{"compound": "monoclinic AgCrP2S6", "space_group": "P2/c", "method": "r2SCAN+rVV10", "layer thickness between outermost nuclei [Å]": 3.75, "layer spacing in the crystal [Å]": 6.51, "shortest contact between layers [Å]": 3.60}